Calculated properties

Crystal; Space group; Case; Theory; Strain energy [meV/atom]; Direction-averaged in-plane stress σip (positive for tension) [GPa]
PdCu4; #84; (001) biaxial strain, ε∥ = +2.4%, ε⊥ = 0; MEAM (force field); 13.25; 6.894
ordered Sn1.25Si0.75Pb; #156; (11-20) biaxial strain, ε∥ = +3%, ε⊥ = 0; PET-OMat-S (machine-learned potential); 15.31; 2.209